Calculated properties

Q: What does DFT (PBE) give for Hf4Co7Ge6 (Im-3m)?
A: The shear modulus is 104 GPa and the Young's modulus is 260 GPa.

Task: estimate the r2SCAN+U result for CoMnO4 (C2/c).
Answer: largest atomic moment 2.64 μB, magnetisation 0.00 T and lead of parallel spins over the best other order -5 meV per magnetic atom

Q: What does r2SCAN+rVV10 give for ZnLa2Rb2Te5 (#11)?
A: The volume is 39.8 Å³/atom.

Q: What does r2SCAN+U give for RuNi3Li2O8 (#12)?
A: The density is 5.00 g/cm³ and the energy above competing phases is 12 meV/atom.

Task: estimate the r2SCAN+U result for VGdO4 (#88).
Answer: net magnetic moment 0.00 μB/atom

Q: What does LDA against the same structure give for FeLiSi2O6 (#4) (compare: structure)?
A: The energy in LDA above the lower structure in its try's report is 106 meV per atom.

Task: estimate the r2SCAN+rVV10 result for BaSnS3 (Pnma).
Answer: calculated band gap 1.16 eV

Q: What does r2SCAN meta-GGA give for PdTiP8 (#163)?
A: The volume is 16.0 Å³/atom.

Task: estimate the r2SCAN+U result for Fe2La5O12 (#5).
Answer: volume 14.9 Å³/atom

Task: estimate the r2SCAN meta-GGA result for ScIr3B (Pm-3m).
Answer: density 15.05 g/cm³, cohesive energy 7.02 eV/atom and states at Fermi level 0.417 per eV per atom

Q: What does r2SCAN meta-GGA give for Cu3SmBa2O6 (#123) (remark: 4f moments left out)?
A: The net magnetic moment is 0.00 μB/atom.

Q: What does GW (G₀W₀@r2SCAN) give for KHSO4 (P212121)?
A: The calculated band gap is 9.45 eV.

In the lab, FeO (Fm-3m) shows a Curie-Weiss temperature of -570 K (fit above 198 K; probably not exactly stoichiometric, magnetic susceptibility).
Q: What does r2SCAN+U fit to orders give for FeO (#131) (transition: Néel)?
A: The Curie-Weiss temperature by the fit to orders is -388 K.

In the lab, FeKS2 (C2/c) shows a density of 2.563 g/cm³.
Task: estimate the DFT (PBE) result for FeKS2 (#119).
Answer: density 2.92 g/cm³, energy above competing phases 115 meV/atom and cohesive energy 3.72 eV/atom

Q: What does r2SCAN+rVV10 give for HfTl2Se3 (#11)?
A: The density is 8.22 g/cm³, the energy above competing phases is -10 meV/atom and the cohesive energy is 4.28 eV/atom.

Q: What does r2SCAN meta-GGA give for CaCo2Ni3 (P6/mmm)?
A: The net magnetic moment is 0.93 μB/atom.

Task: estimate the r2SCAN+rVV10 result for PbRbI3 (#63).
Answer: calculated least direct gap 2.74 eV

Task: estimate the r2SCAN meta-GGA result for CsTlCl3 (Fm-3m).
Answer: density 4.23 g/cm³, energy above competing phases 4 meV/atom and cohesive energy 2.90 eV/atom

Task: estimate the PBEsol+DMFT at 600 K, paramagnetic result for MnK2Cl6 (#225) (double counting: following, kelvin: 600).
Answer: gap of the paramagnet by DMFT 1.8 eV and paramagnet's largest lasting local moment along one axis by DMFT 3.2 μB

Q: What does DFT (PBE) give for Re2Hf (#194)?
A: The net magnetic moment is 0.00 μB/atom.

Task: estimate the r2SCAN meta-GGA result for Tl3Zr2C (#194) (spin-restricted).
Answer: formation energy -0.38 eV/atom

Task: estimate the r2SCAN+rVV10 result for MgZn(CN2)2 (R-3m).
Answer: calculated band gap 3.26 eV

Measurements on WO2 (P21/c) find a linear thermal expansion coefficient of 2.6 10⁻⁶/K (293 K).
Task: estimate the PBEsol, fully quasi-harmonic result for WO2 (#4).
Answer: mean linear thermal expansion at 300 K in the full quasi-harmonic approximation by PBEsol 3.5 10⁻⁶/K

Task: estimate the DFT (PBE) result for URbTeSe (#166).
Answer: largest atomic moment 2.59 μB, magnetisation 0.25 T, size of the spin polarisation at Fermi level 100 % and lead of parallel spins over the best other order 0.0 meV per magnetic atom